[r2SCAN on HSE06 geometries] monoclinic HfO2 [P21/c], Lu on Hf's site next to Lu on Hf's site, charge -1, spin 1/2, about C1 symmetry, nucleus: O with 2 Hf at 2.00 to 2.09 Å and 1 Lu at 2.16 Å, 2.81 Å from the atom with the most spin (remark: this charge is never the stable one): ¹⁷O quadrupole coupling constant = 1.15 MHz, site spin magnetisation (Voronoi-cell integration) = 0.039 electrons
[r2SCAN+rVV10//rev-vdW-DF2] the reaction Ru(tmm)(CO)3* → Ru(CH2C(CH)CH2)(CO)3* + H* on Al-terminated RuAl(100) precovered with 16.1 H per nm², 1.61 nm² cell, tmm: trimethylenemethane (remark: the same calculation in rev-vdW-DF2 missed its lab check on clean surfaces' barriers; any barrier to entering the layer is left out): saddle-point energy with respect to the gaseous reactant = -1.10 eV
[RPBE//rev-vdW-DF2] splitting of surface-bound MoOI2 into surface-bound MoI2 and one oxygen adatom on the molybdenum/silicon-terminated (110) face of tetragonal MoSi2: transition-state energy relative to the adsorbed reactant = 0.93 eV
[transition-state theory on RPBE with rev-vdW-DF2's prefactor] single Mg adatom on θ-TaN(0001) where NH fills every position of the next N (remark: the same calculation in r2SCAN+rVV10 missed its lab check on barriers; an idealized termination): per-path rate constant for hopping in the lowest-barrier direction at 25 °C = 2100 s⁻¹, per-path rate constant for hopping in the lowest-barrier direction at 100 °C = 180000 s⁻¹, per-path rate constant for hopping in the lowest-barrier direction at 250 °C = 3e+07 s⁻¹, per-path rate constant for hopping in the lowest-barrier direction at 400 °C = 5e+08 s⁻¹
[HISS] threefold-coordinated As with a dangling bond (bonded to one Al, one Ga and one In) near the interface of Al2O3 on As-terminated (001) In0.5Ga0.5As, 1.1 Å into the In0.5Ga0.5As from interface 1, the upper As-terminated (001) face of In0.5Ga0.5As against Al2O3, total charge 0, reaction: As-H + H′2 → As-H′ + HH′ (remark: one path at one site in one model; an end point may not be fully relaxed; more than one step, with one saddle converged; not checked against measurements): forward activation energy = 1.05 eV, backward barrier = 1.05 eV
[LAK on r2SCAN geometries] gallium zinc oxide (amorphous, 1 Ga per 1 Zn), Zn atom (with a share of the trapped electrons; neighbours O at 1.85 and 2.19 Å; nearest metal Ga at 2.41 Å; 3.82 Å from the defect) at interstitial H (charge -1; as a hydroxyl; nearest metals Zn at 2.4 Å, Ga at 2.5 Å, Ga at 2.6 Å, Zn at 2.7 Å and Ga at 3.0 Å) (remark: such values missed their lab check; a learned potential made the glass; metals trap two of the electrons; includes a lasting rearrangement of the glass): ⁶⁷Zn NQCC (C_Q) = -45.3 MHz, electric field gradient asymmetry parameter = 0.81
[rev-vdW-DF2] SiH2I adsorbed on Ru/Si-terminated CsCl-type RuSi(110) precovered with 2.1 tmm per nm², 0.97 nm² cell, tmm: trimethylenemethane (remark: this method missed its lab check on clean surfaces): formation energy referenced to gas-phase SiH4, HI and H2 = -2.48 eV, change in adsorbate binding energy from the clean surface (positive = weakened, negative = strengthened) = -0.17 eV
[PBEsol ΔSCF on r2SCAN+rVV10 geometries] hydroxyl-covered wurtzite-type ZnO(0001) bearing 5.6 bridge-bonded OH groups per square nanometer, N atom (in C4H12InN2; bonded to 2 C and In, and to Zn of the surface) of the adsorbed product of the step O-H* + In(NMe2)3 → O-In(NMe2)2* + HNMe2, coverage 0.92 × 10¹⁴ cm⁻² (remark: its lab check passed, but had no case like this; the slab has an unscreened polarization field; the slab's own field lowers the top's lines by roughly 0.2 eV against the substrate's; the product may have lower forms): N 1s BE (vs. E_vac of the adsorbate-free surface, one-point calibration to experiment) = 401.56 eV
[ωB97X-D3(BJ)] formation of Ta(SiCl2CH3)(CH3)2Cl2 from Ta(CH3)3Cl2 and SiCl2 via gas-phase insertion: net atomic charge of Ta in the product from Hirshfeld population analysis = 0.53 e, net atomic charge of Si in the product from Hirshfeld population analysis = 0.21 e
[r2SCAN-D4//ωB97X-D3(BJ)] the gas-phase protolysis WH3F3 + H2 → WH4F2 + HF (remark: the same calculation in ωB97M-V missed its lab check on activation energies; the saddle lies below the separated products): H(TS) − H(separated reactants) at 298 K on the singlet (S = 0) surface = 109.6 kJ/mol
[HSE06+D3(BJ)//r2SCAN+rVV10] Re_2 supported on Si(100)(2×1)-H, two H per dimer (one on each dimer atom), lowest-energy structure found, surface reactions included (remark: the same calculation in r2SCAN+rVV10 missed its lab check; an atom lies within the surface; includes the cost of raising sunken adatoms to the surface; it reacts with the surface, and a lower structure may well be missing): average adatom–adatom binding energy per atom of the cluster, isolated-adatom reference (positive = attractive) = 0.27 eV
[ωB97M-V/SMD//B3LYP-D4 with no outer waters] aqueous [La(C2H5O7P2)(H2O)5], distorted dodecahedral, singlet, ligand bound by 3 phosphoryl O, protonated at alcohol O and phosphoryl O; ligand, in any protonation state: 1-hydroxyethane-1,1-diphosphonate: minimum Wiberg bond index between La and the ligand's phosphoryl O = 0.28, max WBI(La–O_phosphoryl) to the ligand = 0.36, WBI_min(La–OH2) = 0.23, max. WBI(La–OH2) = 0.26
[binary-encounter-Bethe (BEB) theory on G0W0 levels//ωB97X-D3(BJ)] gaseous Al(O2CH), name: (formato)aluminium (remark: not checked against measurements): total electron ionization cross section at 70 eV = 8.15 Å², total electron ionization cross section at 100 eV = 7.98 Å², total electron ionization cross section at 200 eV = 6.45 Å², total electron ionization cross section at 500 eV = 3.86 Å², total electron ionization cross section at 1000 eV = 2.36 Å²
[HISS] bromellite (beryllium oxide), oxygen vacancy, total magnetization (μB): 0 for q = 0, 1 for q = -1 (remark: one charge is never the lowest (negative U); the carrier changes its orbital on the way; such barriers missed their lab check, and real ones can be far lower): Marcus barrier for electron capture in charge state 0 = 0.00 eV
[HSE06-D3(BJ)//r2SCAN+rVV10 with a ωB97M-V cluster correction] α-cristobalite SiO2(101) with 4.9 single silanols per nm², reaction In-O-H* + AlMe3 → In-O-AlMe2* + CH4 (next cycle's ligand exchange; following O-H* + InMe3 → O-InMe2* + CH4 and then O-InMe2* + H2O → O-InMe(OH)* + CH4 and then O-InMe(OH)* + H2O → O-In(OH)2* + CH4; the grafted In is bonded to one O and one OH of the surface), 1.63 nm² cell (remark: not checked against measurements; the starting surface has a lower form): pre-reaction adsorption energy (negative = energetically favorable) = -1.87 eV, energy of reaction ΔE_r (reactants and products both separated) = -2.23 eV, reaction energy from isolated reactants to adsorbed products (before desorption) = -2.45 eV, ΔE_des (gaseous product) = 0.22 eV
[r2SCAN ΔSCF] amorphous In-Ga oxide (In:Ga = 3:1), O atom (neighbours In at 2.03 Å (which has 4 O), In at 2.11 Å (5 O), In at 2.13 Å (6 O); 3.08 Å from the defect) at an O vacancy (charge +2; the missing O was bonded to 2 In and 1 Ga; nearest metals Ga at 2.0 Å, In at 2.5 Å, In at 3.0 Å, In at 3.2 Å and Ga at 3.4 Å) (remark: not checked against measurements; a learned potential made the glass; includes a lasting rearrangement of the glass; without the cell's charged background, about 0.2 eV higher per unit of positive charge): O 1s XPS binding energy shift vs. the mean over O atoms in the defect-free film = -0.36 eV
[HSE06] HZO [Pc], complex formed by hydrogen in an interstitial position and a fluorine dopant on an oxygen site, O site, CN = 1 Hf + 2 Zr, ⟨d⟩ = 2.11 Å, M = 1 μB (q = -1) and 0 μB (q = -2) (remark: one charge is never the lowest (negative U); one vibration describes it poorly; from an extrapolated curve; such values missed their lab check): mean number of phonons emitted (Huang–Rhys factor) on relaxing in charge state -2 from the charge -1 geometry = 70
[r2SCAN] amorphous Ga-Zn oxide (Ga:Zn = 1:5), O atom (bonded to 4 Zn; 3.96 Å from the defect) at an O vacancy (charge 0; the missing O was bonded to 5 Zn; nearest metals Zn at 1.9 Å, Zn at 2.0 Å, Zn at 2.1 Å, Zn at 2.4 Å and Zn at 2.6 Å) (remark: not checked against measurements; a learned potential made the glass; with the core hole its sign may differ): initial-state O 1s core-level binding energy shift relative to the O average in the defect-free film = 0.28 eV, initial-state chemical shift of the O 1s XPS binding energy from the same atom's defect-free value = -0.07 eV
[r2SCAN] crystalline Si3Ge (P-4m2) with 7.5×10²⁰ cm⁻³ of Tl impurities at 6.25% Ge-site occupancy, ordered alloy, neutral dopants in a periodic supercell, undoped r2SCAN lattice parameters, without SOC (remark: not checked against measurements): doping-induced shift of the lowest VBM-derived level = -0.809 eV, spectral weight of the lowest sublevel of the split valence band edge = 11 %, ΔE on doping of the 2nd-lowest split VBM level = 0.187 eV, spectral weight of the second-lowest sublevel of the split valence band edge = 87 %
[r2SCAN] amorphous form of Ga2O3, O atom (bonded to 3 Ga; 3.09 Å from the defect) at an O vacancy (charge 0; the missing O was bonded to 3 Ga; nearest metals Ga at 1.6 Å, Ga at 1.6 Å, Ga at 2.7 Å, Ga at 3.1 Å and Ga at 3.6 Å) (remark: not checked against measurements; a learned potential made the glass; with the core hole its sign may differ): initial-state O 1s core-level binding energy shift relative to the O average in the defect-free film = -0.58 eV, initial-state chemical shift of the O 1s XPS binding energy from the same atom's defect-free value = -0.02 eV
[RPBE//rev-vdW-DF2] SiCl4 adsorbed on Co/Si-terminated CoSi(100) precovered with 3.2 Me-amd per nm², 1.56 nm² cell, Me-amd: N,N'-dimethylacetamidinate (remark: the same calculation in rev-vdW-DF2 missed its lab check on clean surfaces; the layer has a lower arrangement that the search missed; the clean surface's cell may differ in width; it binds differently on the clean surface): change in adsorbate binding energy from the clean surface (positive = weakened, negative = strengthened) = -0.28 eV
[harmonic transition-state theory on RPBE//rev-vdW-DF2] reaction Ni(iPr-dad)2* → Ni(CH3CH(CH3)NCHCHNC(CH3)CH3)(iPr-dad)* + H* on Ni/Si-terminated NiSi(010) (axes b < a < c), iPr-dad: 1,4-diisopropyl-1,4-diazabutadiene (remark: may include a sideways shift of the top layer, which this method favours): 200 °C forward rate constant, log10(k/s⁻¹) = -1.3, 300 °C forward rate constant, log10(k/s⁻¹) = 1.2, 400 °C forward rate constant, log10(k/s⁻¹) = 3.0, log10 of the reverse reaction rate per site in s⁻¹ at unit coverages and 300 °C = 8.0, log₁₀ of the surface reaction probability per collision from the gas phase at 300 °C = -11.8
[G0W0@ωB97X-D3(BJ)//ωB97X-D3(BJ)] gaseous ScCl2I, name: dichloroiodoscandium (remark: not checked against measurements): binding energy of occupied level 1, counted from the highest, with levels of like energy grouped = 10.3 eV, binding energy of occupied level 2, counted from the highest, with levels of like energy grouped = 11.2 eV, binding energy of occupied level 3, counted from the highest, with levels of like energy grouped = 12.0 eV, binding energy of occupied level 4, counted from the highest, with levels of like energy grouped = 12.4 eV, binding energy of occupied level 5, counted from the highest, with levels of like energy grouped = 12.9 eV, binding energy of occupied level 6, counted from the highest, with levels of like energy grouped = 13.3 eV
[r2SCAN] 4H-SiC [P63mc], Si on C's site next to vanadium (V, which isn't a vacancy) on Si's site, 4H polytype, charge 0, Cs but nearly C3v symmetry, atom: the defect's Si, with 3 Si and 1 V as neighbours: on-site force constant along the stiffest axis (all other atoms fixed) = 23.4 eV/Å², intermediate principal value of the onsite force-constant tensor Φ_ii (all other atoms clamped) = 22.5 eV/Å², smallest eigenvalue of the on-site force-constant matrix with all other atoms held fixed = 22.2 eV/Å²
[LC-ωPBE-D3(BJ)/SMD//B3LYP-D4 with no outer waters] [B(C2H3O2)(OH)2](aq) + C2H4O2 ⇌ [B(C2H3O2)2(OH)(H2O)](aq), ligand, in any protonation state: acetate (remark: not checked against measurements, and ωB97M-V/SMD's mean absolute error on binding constants is 9.3 log units): base-10 logarithm of the equilibrium constant at 25 °C = -6.8
[DD-PBE0 on HSE06 geometries] baddeleyite (zirconia), indium dopant on a zirconium site, charge +1, spin 1, about C1 symmetry, nucleus: Zr with 7 O at 2.08 to 2.21 Å, 3.75 Å from the atom with the most spin (remark: a lower, rearranged state exists; the isotropic part is numerically unsure by about 3 MHz; the isotropic part lacks core polarization): ⁹¹Zr isotropic hyperfine coupling constant = 6.33 MHz
[RPBE + harmonic transition-state theory on rescaled rev-vdW-DF2 geometries and vibrations] hydrogen ingress at the stepped (211) face of iridium, 11 H per cell (15.1 nm⁻²), the most weakly adsorbed one diffusing from its most stable surface site to the most stable site within 2.15 Å depth while the others stay on the surface, no tunneling (remark: not checked against measurements; a lower route may have been missed): lg(k/s⁻¹) at 200 °C = -0.5, lg(k/s⁻¹) at 300 °C = 1.8, lg(k/s⁻¹) at 400 °C = 3.5
[r2SCAN+rVV10] Sn_6 on clean TaC(100), putative global minimum, unreacted with the surface (remark: this method missed its lab check; a larger cell may hold a lower, longer shape): average adatom–adatom binding energy per atom of the cluster, isolated-adatom reference (positive = attractive) = -0.01 eV, E_detach (one atom to an isolated adatom) = -0.03 eV, E_b/n relative to isolated gas-phase atoms (positive = bound) = 3.68 eV, fragmentation energy into adsorbed clusters of 4 and 2 atoms = -0.12 eV, fragmentation energy into adsorbed clusters of 3 and 3 atoms = -0.18 eV
[r2SCAN with half a core hole] amorphous indium gallium zinc oxide with an atomic ratio of In:Ga:Zn = 1:3:6, O atom (neighbours Zn at 1.98 Å (which has 4 O), Zn at 2.03 Å (5 O), Zn at 2.05 Å (4 O), In at 2.18 Å (5 O)), melt-quench model no. 8, without defects, 1 eV smearing, energy calibration from the experimental ZnO peak position (remark: such values missed their lab check; a learned potential made the glass): O K-edge XANES onset energy at σ = 0.25 Mb = 531.61 eV, absorption-weighted mean photon energy ⟨E⟩ at the O K edge from 528 to 548 eV = 538.61 eV, O K-edge XANES peak energy (peak 1 of 3) = 535.0 eV, O K-edge photoabsorption peak location (no. 2 of 3) = 538.9 eV, energy position of peak 3 of 3 in the O K-edge absorption spectrum = 547.2 eV
[r2SCAN] Ti2AlN [P63/mmc], interstitial O, most stable site, O next to 3 Al and 2 Ti: Bader charge on O = -1.78 e, O Bader volume = 11.8 Å^3
[optB88-vdW//rev-vdW-DF2] CH2 adsorbed on Rh(111) precovered with 6.0 Cl per nm², 1.01 nm² cell (remark: the same calculation in rev-vdW-DF2 missed its lab check on clean surfaces): E_form using CH4 gas and H2 gas as references = 1.05 eV, change in adsorbate binding energy from the clean surface (positive = weakened, negative = strengthened) = 0.30 eV
[rev-vdW-DF2] elementary step SiHCl3(ads) → SiCl3(ads) + H(ads) on PF3-precovered (2.9 nm⁻²) δ-Ni2Si(100) with Ni termination, indexed in the b < a < c setting, periodic surface cell of 1.05 square nanometres (remark: this method missed its lab check on clean surfaces' barriers; the layer rearranges into a higher form than its reference, and a lower one may exist; an adsorbed state may be short-lived; it may split as it lands): transition-state energy relative to the adsorbed reactant = 0.04 eV